Simulation summary

ωB97M-V//ωB97X-D3(BJ) gives the gas-phase dissociative electron attachment e⁻ + TeCl4 → TeCl3⁻ + Cl (remark: not checked against measurements) a thermochemical threshold energy at 0 K of -1.34 eV.
ωB97M-V//ωB97X-D3(BJ) predicts that the gas-phase dissociative ionization e⁻ + Sb(SiMe3)2 → Sb(SiMe3)⁺ (rearranged) + SiMe3 + 2 e⁻ (remark: not checked against measurements) has a thermochemical threshold energy at 0 K of 10.19 eV.
PBE0-D3(BJ)//ωB97X-D3(BJ) gives the gas-phase dissociative electron attachment e⁻ + W(tBu)F5 → WF5 + tBu⁻ (remark: not checked against measurements) a thermochemical threshold energy at 0 K of 1.90 eV.
ωB97M-V//ωB97X-D3(BJ) predicts that the gas-phase ion-pair formation e⁻ + GaEt2 → GaEt⁺ + C2H5⁻ + e⁻ (remark: not checked against measurements) has a thermochemical threshold energy at 0 K of 8.81 eV.
PBE0-D3(BJ)//ωB97X-D3(BJ) predicts that the gas-phase dissociative electron attachment e⁻ + HfMe(NMe2) → HfMe + NMe2⁻ (remark: not checked against measurements; the spin-orbit correction may lower a closed shell slightly too much) has a thermochemical threshold energy at 0 K of 3.49 eV.
r2SCAN-D4//ωB97X-D3(BJ) predicts that formation of rearranged FeI2(CO)⁺ from FeI2(CO)2 by electron impact in the gas phase (other products: CO + 2e⁻) (remark: not checked against measurements; a ground state's spin is unsure) has a thermochemical threshold energy at 0 K of 9.71 eV.
CCSD(T)//ωB97X-D3(BJ) gives the electron-induced loss of a singly charged oxygen cation from gas-phase CrO2F leaving neutral CrOF and 2 free electrons (remark: not checked against measurements; some of this molecule's thresholds have a large triples correction; spin-contaminated) a thermochemical threshold energy at 0 K of 18.28 eV.
B2GP-PLYP-D3(BJ)//ωB97X-D3(BJ) gives dissociative electron attachment to gas-phase PtOCl yielding O⁻ and PtCl (remark: not checked against measurements; a ground state's spin is unsure) a thermochemical threshold energy at 0 K of 2.50 eV.
r2SCAN-D4//ωB97X-D3(BJ) gives dissociative electron attachment to gas-phase CF3CH2I yielding H⁻ and CF3CHI (parent molecule: 1,1,1-trifluoro-2-iodoethane) (remark: not checked against measurements) a thermochemical threshold energy at 0 K of 3.34 eV.
PBE0-D3(BJ)//ωB97X-D3(BJ) predicts that the gas-phase dissociative ionization e⁻ + Ga(O)Me → GaMe + O⁺ + 2 e⁻ (remark: not checked against measurements) has a thermochemical threshold energy at 0 K of 18.09 eV.
PBE0-D3(BJ)//ωB97X-D3(BJ) predicts that the Cl⁻ + F channel of DEA to gaseous ClF (remark: not checked against measurements) has a thermochemical threshold energy at 0 K of -0.98 eV.
ωB97M-V//ωB97X-D3(BJ) predicts that the electron-induced loss of a singly charged fluorine cation from gas-phase SiFCl3 leaving neutral SiCl3 and 2 free electrons (remark: not checked against measurements) has a thermochemical threshold energy at 0 K of 24.06 eV.
ωB97M-V//ωB97X-D3(BJ) gives the gas-phase dissociative ionization e⁻ + ZnH(OMe) → ZnH + OCH3⁺ (rearranged) + 2 e⁻ (remark: not checked against measurements) a thermochemical threshold energy at 0 K of 10.82 eV.
r2SCAN-D4//ωB97X-D3(BJ) predicts that the electron-induced loss of a singly charged hydrogen cation from gas-phase GeHF2 leaving neutral GeF2 and 2 free electrons (remark: not checked against measurements) has a thermochemical threshold energy at 0 K of 14.76 eV.
PBE0-D3(BJ)//ωB97X-D3(BJ) gives the gas-phase dissociative ionization e⁻ + PhCF3 → C7H5F2 (SMILES F[C](F)c1ccccc1) + F⁺ + 2 e⁻ (parent molecule: trifluoromethylbenzene) a thermochemical threshold energy at 0 K of 22.28 eV.
ωB97M-V//ωB97X-D3(BJ) predicts that the gas-phase ion-pair formation e⁻ + MoMe3 → MoMe2⁺ + CH3⁻ + e⁻ (remark: not checked against measurements) has a thermochemical threshold energy at 0 K of 9.76 eV.
B2GP-PLYP-D3(BJ)//ωB97X-D3(BJ) predicts that the gas-phase ion-pair formation e⁻ + Te(SiMe3)F → Te(SiMe3)⁺ + F⁻ + e⁻ (remark: not checked against measurements) has a thermochemical threshold energy at 0 K of 7.89 eV.
PBE0-D3(BJ)//ωB97X-D3(BJ) gives the gas-phase ion-pair formation e⁻ + IrF5 → IrF4⁺ + F⁻ + e⁻ (remark: not checked against measurements; a ground state's spin is unsure) a thermochemical threshold energy at 0 K of 10.72 eV.
PBE0-D3(BJ)//ωB97X-D3(BJ) predicts that dissociative electron attachment to gas-phase WSF3 yielding F⁻ and WSF2 (remark: not checked against measurements) has a thermochemical threshold energy at 0 K of 1.70 eV.
r2SCAN-D4//ωB97X-D3(BJ) gives the gas-phase ion-pair formation e⁻ + EtCp → C5H4⁻ (SMILES [C]1C=CC=C1) + C2H5⁺ + e⁻ (parent molecule: ethylcyclopentadienyl radical) (remark: not checked against measurements) a thermochemical threshold energy at 0 K of 10.73 eV.
ωB97M-V//ωB97X-D3(BJ) gives the gas-phase dissociative electron attachment e⁻ + SiMe3(OEt) → SiMe2(OEt)⁻ + CH3 (remark: not checked against measurements) a thermochemical threshold energy at 0 K of 3.02 eV.
ωB97M-V//ωB97X-D3(BJ) predicts that electron-impact ion-pair formation from gas-phase HfI2 giving HfI⁺ and I⁻ (remark: not checked against measurements; spin-contaminated) has a thermochemical threshold energy at 0 K of 7.64 eV.
PBE0-D3(BJ)//ωB97X-D3(BJ) gives the gas-phase DEA channel Ru(CO)3(PF3) + e⁻ → Ru(CO)2(PF3)⁻ + CO (remark: not checked against measurements) a thermochemical threshold energy at 0 K of -0.16 eV.
r2SCAN-D4//ωB97X-D3(BJ) gives the PCl(NCO)⁺ + Cl + 2e⁻ channel in electron ionization of gaseous PCl2(NCO) (remark: not checked against measurements) a thermochemical threshold energy at 0 K of 11.54 eV.
B2GP-PLYP-D3(BJ)//ωB97X-D3(BJ) predicts that the gas-phase ion-pair formation e⁻ + BMe2(OtBu) → BMe(OtBu)⁺ + CH3⁻ + e⁻ (remark: not checked against measurements) has a thermochemical threshold energy at 0 K of 9.37 eV.
PBE0-D3(BJ)//ωB97X-D3(BJ) gives the gas-phase DEA channel InH3(C2H4) + e⁻ → InH3⁻ + C2H4 (remark: not checked against measurements) a thermochemical threshold energy at 0 K of -0.23 eV.
B2GP-PLYP-D3(BJ)//ωB97X-D3(BJ) predicts that the gas-phase dissociative electron attachment e⁻ + SiCpCl3 → SiCl3 + Cp⁻ (remark: not checked against measurements) has a thermochemical threshold energy at 0 K of 1.40 eV.
r2SCAN-D4//ωB97X-D3(BJ) gives the gas-phase DEA channel InCl2(NiPr2) + e⁻ → InCl2⁻ + NiPr2 (remark: not checked against measurements) a thermochemical threshold energy at 0 K of -1.06 eV.
PBE0-D3(BJ)//ωB97X-D3(BJ) predicts that the gas-phase dissociative electron attachment e⁻ + PCl2(NHMe) → PCl2⁻ + NHMe (remark: not checked against measurements) has a thermochemical threshold energy at 0 K of 1.70 eV.
B2GP-PLYP-D3(BJ)//ωB97X-D3(BJ) gives the ZrCl3⁺ + I + 2e⁻ channel in electron ionization of gaseous ZrCl3I (remark: not checked against measurements) a thermochemical threshold energy at 0 K of 11.39 eV.
ωB97M-V//ωB97X-D3(BJ) predicts that the Cr(OH)⁺ + OH⁻ channel in the electron-impact ion-pair dissociation of gas-phase Cr(OH)2 (remark: not checked against measurements) has a thermochemical threshold energy at 0 K of 9.89 eV.
r2SCAN-D4//ωB97X-D3(BJ) predicts that the gas-phase dissociative ionization e⁻ + InEt2(hmds) → InEt2 + hmds⁺ (rearranged) + 2 e⁻ (hmds: bis(trimethylsilyl)amido) (remark: not checked against measurements) has a thermochemical threshold energy at 0 K of 9.14 eV.